First-principles data

Compound, Symmetry, Case, Functional, Remark, Result
single Pt atom on freestanding 1T-HfS2 monolayer with one S vacancy in the top S layer, -, -, r²SCAN+rVV10, not checked against measurements, barrier to pass through the sheet from where it lands (from above) 2.96 eV; barrier to pass through the sheet from where it lands (from below) 0.69 eV
layer of atomic nitrogen adsorbed on silicon-terminated C49-TiSi2(021) (cell axes ordered a < c < b), -, A = 1.36 nm², rev-vdW-DF2, the surface itself rearranges; lies above a mixture of thinner and denser layers in rev-vdW-DF2, work function (7.4 per nm²) 4.45 eV; mean Bader charge per adsorbate (7.4 per nm²) -2.05 e; work function (11.1 per nm²) 4.66 eV; mean Bader charge per adsorbate (11.1 per nm²) -2.02 e
amorphous In-Ga-Zn oxide (In:Ga:Zn = 5:1:3), -, "O atom (bonded to 3 In; 3.36 Å from the defect) at interstitial H (charge +1; as a hydroxyl; nearest metals In at 2.5 Å, In at 2.7 Å, Zn at 2.8 Å, In at 2.9 Å and In at 3.0 Å)", LAK on r²SCAN geometries, such values missed their lab check; a learned potential made the glass, quadrupole coupling C_Q of ¹⁷O 5.65 MHz
a-SiO2 with a surface OH coverage of 4.1 per nm², -, "reaction [C4H9O3P]H* + MoOCl4 → [C4H9O3P]MoOCl3* + HCl at a full inhibitor layer of butylphosphonic acid (bound by BuPO3H2 + OH* → PC4H10O3* + H2O; 3.4 per nm²), supercell area of 1.45 nm²", HSE06-D3(BJ)//r²SCAN+rVV10, not checked against measurements; an unconfirmed saddle; one patch of a glass that a learned potential made; the slab has a lower form, transition-state energy (relative to the separated reactants) 0.21 eV; activation barrier (from the adsorbed state) 1.17 eV
the gas-phase dissociative electron attachment e⁻ + SiHClI → SiHCl + I⁻, -, -, B2GP-PLYP-D3(BJ)//ωB97X-D3(BJ), not checked against measurements, thermochemical threshold energy at 0 K -0.95 eV
gas-phase dissociation Ni(acac)⁻ → Ni + acac⁻, -, acac: acetylacetonato, ωB97M-V//ωB97X-D3(BJ), not checked against measurements, dissociation energy at 0 K 1.55 eV
"initially bare TiN(100), after adsorbing 11.2 H per nm²", -, "reaction H(g) → H(surface), 0.71 nm² cell", rev-vdW-DF2//r²SCAN+rVV10, "not checked against measurements; a rebuilt layer, which a real surface needn't reach", mean reaction energy (from zero up to this coverage) -2.35 eV
cubic aluminum (Al), "Fm-3m, #225", substitutional V on the Al site at the (111) intrinsic stacking fault, r²SCAN, not checked against measurements; the reference site may not be converged, "segregation energy (on the site nearest the fault plane, negative if bound) -0.003 eV; segregation energy (on the lowest site near the fault, negative if bound) -0.026 eV"